Calculated properties

A neutral Be atom on In's site in clean InN(0001)-2×2 with In adatoms (1.30 nm² cell) was studied in r²SCAN+rVV10 (remark: the polar slab has an unscreened field; the reference's carrier lies at the surface, so it depends on that one's depth), where its mean length of the Be atom's bonds to the host (in the top atomic layer (a site that bears an adatom)) equals 1.72 Å, its ⟨d(Be–host)⟩, top layer, threefold site equals 1.73 Å, its mean Be–host bond length d_avg at a site in the third atomic layer equals 1.87 Å and its mean Be–host nearest-neighbor distance in the fifth atomic layer equals 1.86 Å.